Calculated properties

Within HSE06, Mg2PtSn [P4/mmm] is found to have a density of states within about 0.4 eV of the Fermi level of 0.278 states/eV per atom.
YScIn6 [P4/mmm] was studied in MS-B86bl, where its density of states within about 0.4 eV of the Fermi level equals 0.421 states/eV per atom.
A neutral Zn monovacancy (site 2 of 2) in Pd5AgZn4 [P4/mmm] (simulation box of 40 atoms) was studied in r²SCAN+SOC, where its density of states within about 0.4 eV of the Fermi level equals 0.255 states/eV per atom.
Within PBEsol, TiCoRh [P2/c] is found to have a density of states within about 0.4 eV of the Fermi level of 0.956 states/eV per atom and a spin polarisation near the Fermi level of -2.79 %.
Neutral antisite In on the Cu sublattice (site 2 of 2) in Cu6Zn6In [C2/m] (simulation box of 26 atoms) was studied in HSE03, where its density of states within about 0.4 eV of the Fermi level equals 0.171 states/eV per atom.
Within vdW-DF3-opt1, a neutral He interstitial in Ta13Mo3 [Amm2] (32-atom cell) is found to have a density of states within about 0.4 eV of the Fermi level of 1.034 states/eV per atom.
Within PBEsol, Nb2RuCo3 [R-3m] is found to have a density of states within about 0.4 eV of the Fermi level of 1.453 states/eV per atom.
TaWMo2S8 [Pm] was studied in GFN1-xTB (tight binding) (remark: doubtful: it relaxed to a cell whose proportions differ from the given one's by over 8%), where its density of states within about 0.4 eV of the Fermi level equals 0.366 states/eV per atom.
A neutral native Ca interstitial in Ca2Mg5Y [I4/mmm] (simulation box of 32 atoms) was studied in PBEsol, where its density of states within about 0.4 eV of the Fermi level equals 0.705 states/eV per atom.
IrCuO3 [C2/m] was studied in LDA, where its density of states within about 0.4 eV of the Fermi level equals 0.632 states/eV per atom.
Within PBEsol, a Mn atom occupying a Mo lattice site (site 2 of 2) in Mo2AlC [R3m] (on 1 of 14 sublattice sites) is found to have a density of states within about 0.4 eV of the Fermi level of 0.588 states/eV per atom, a spin polarisation near the Fermi level of 1.86 %, a net spin moment of the cell of 1.937 μB and a largest spin moment on one atom of 1.809 μB.
A Mn atom occupying a Fe lattice site in Fe2CoPtNi8 [P2/m] (on 1 of 4 sublattice sites) was studied in HSE06, where its density of states within about 0.4 eV of the Fermi level equals 0.301 states/eV per atom, its spin polarisation near the Fermi level equals -37.17 %, its net spin moment of the cell equals 31.55 μB and its largest spin moment on one atom equals 3.860 μB.